DFT results

G0W0+BSE gives CaY2O4 in Cmcm a binding energy of the lowest direct exciton of 0.588 eV and a refractive index at 589 nm with excitons of 1.948.